Computed values

orthorhombic PtCuAl6 (space group Pmmm), Cd replacing Al (site 1 of 3), 1 out of 24 by DFT (LDA) => DOS within ~0.4 eV of EF 0.378 states/eV per atom
monoclinic SrLa2Al2Ge4 (space group Cm) by DFT-PBEsol => DOS within ~0.4 eV of EF 0.459 states/eV per atom, excess enthalpy over a mechanical mixture of C2/m Sr3Al2Ge4 and C2/m La3Al2Ge4 26.01 meV per atom
orthorhombic NiAl3 (space group Pnma), Pt replacing Ni, 1 out of 8 by DFT-HSE06 => DOS within ~0.4 eV of EF 0.232 states/eV per atom
tetragonal ScPd2Ni (space group P4/mmm), neutral Pd-on-Sc antisite defect, calculated in a cell of 32 atoms by DFT-PBEsol => DOS within ~0.4 eV of EF 0.985 states/eV per atom, DOS spin polarization near EF -19.31 %, maximum spin magnetic moment on a single atom 0.318 μB
D022 TaAl3, Ti replacing Al (site 1 of 2), Ti doping level: 2.08% by DFT-HSE06 => DOS within ~0.4 eV of EF 0.154 states/eV per atom
cubic TaVFe4 (space group F-43m), neutral Ta vacancy defect, calculated in a cell of 24 atoms by r²SCAN+rVV10 (remark: doubtful) => DOS within ~0.4 eV of EF 0.813 states/eV per atom, DOS spin polarization near EF -17.23 %, net μ_spin per cell 24.43 μB, maximum spin magnetic moment on a single atom 2.385 μB
triclinic ZrSnS3Se (space group P1) by DFT-HSE06 => DOS within ~0.4 eV of EF 0.042 states/eV per atom
ScPdAuAg (space group I-4m2) by optB88-vdW => DOS within ~0.4 eV of EF 0.405 states/eV per atom
tetragonal TiCu6GeSe8 (space group I-4m2) by DFT-HSE06 => DOS within ~0.4 eV of EF 0.466 states/eV per atom
monoclinic Pt2SnSb3 (space group Pm) by DFT-PBEsol => DOS within ~0.4 eV of EF 0.269 states/eV per atom, Voigt–Reuss–Hill shear modulus 46.76 GPa, Hill-averaged Young's modulus 123.1 GPa, Poisson's ratio (Voigt–Reuss–Hill average) 0.316
monoclinic MoVPtWSe8 (space group P2) by rev-vdW-DF2 => DOS within ~0.4 eV of EF 0.474 states/eV per atom
RhNi3Se8 (space group P-3m1) by rVV10 => DOS within ~0.4 eV of EF 0.468 states/eV per atom, Voigt–Reuss–Hill shear modulus 24.81 GPa, Hill-averaged Young's modulus 65.32 GPa, elastic stiffness constant C11 139.8 GPa, elastic stiffness constant C12 53.49 GPa, elastic stiffness constant C13 32.57 GPa
tetragonal CoAgCu6 (space group P4/mmm), Ni replacing Co, 1 out of 4 by DFT-r2SCAN => DOS within ~0.4 eV of EF 0.339 states/eV per atom, DOS spin polarization near EF -15.03 %, net μ_spin per cell 4.823 μB, maximum spin magnetic moment on a single atom 1.788 μB
monoclinic Ta4W4Mo3 (space group C2/m) by MGGAC => DOS within ~0.4 eV of EF 0.536 states/eV per atom
Ta2Pd9Ga (space group P4/mmm) by LAK => DOS within ~0.4 eV of EF 0.646 states/eV per atom
monoclinic Mn2Fe2Pt4Ni5 (space group Cm) by DFT-r2SCAN => DOS within ~0.4 eV of EF 0.580 states/eV per atom, DOS spin polarization near EF -42.89 %, maximum spin magnetic moment on a single atom 3.821 μB, excess enthalpy over a mechanical mixture of I4/m Fe4Pt4Ni5 and I4/m Mn4Pt4Ni5 -1.094 meV per atom
tetragonal La2Pt2In (space group P4/mbm) by WC+SOC => DOS within ~0.4 eV of EF 0.647 states/eV per atom
monoclinic Co3Ni7 (space group C2/m) by DFT-PBEsol => DOS within ~0.4 eV of EF 1.261 states/eV per atom, DOS spin polarization near EF -69.87 %, maximum spin magnetic moment on a single atom 1.750 μB
trigonal RhAuSn2 (space group P-3m1), Ni replacing Rh, 1 out of 9 by DFT-PBEsol => DOS within ~0.4 eV of EF 0.458 states/eV per atom
orthorhombic ZrTa2Ge6 (space group C222) by WC => DOS within ~0.4 eV of EF 0.284 states/eV per atom
hexagonal YSi2, As replacing Si, As doping level: 12.5% by BEEF-vdW => DOS within ~0.4 eV of EF 0.497 states/eV per atom
WMoAl2 (space group P4mm), neutral W-on-Mo antisite, 32-atom cell by MS0 => DOS within ~0.4 eV of EF 0.497 states/eV per atom
triclinic Zr4Co3RuSi4 (space group P-1) by DFT-HSE06 => DOS within ~0.4 eV of EF 0.366 states/eV per atom
tetragonal MnIr8 (space group I4/mmm), Ni replacing Ir (next to 10 Ir and 2 Mn), 1 out of 24 by DFT-r2SCAN => DOS within ~0.4 eV of EF 0.872 states/eV per atom, DOS spin polarization near EF 6.28 %, maximum spin magnetic moment on a single atom 3.422 μB